{"formula": "F-Si(100) surface (2×1, 1 F on each dimer atom)", "case": "etch step (*Si)2(*SiF)SiF + H2O(g) → (*Si)2(*SiF)Si(OH) + HF(g) (H2O replacing F), 1.18 nm² surface cell", "xc": "HSE06-D3(BJ)//r²SCAN+rVV10", "remark": "its k-points omit Γ, so the gap may be too wide", "vacuum-aligned lowest unoccupied level of the product slab, free of gaseous products [eV]": -4.88}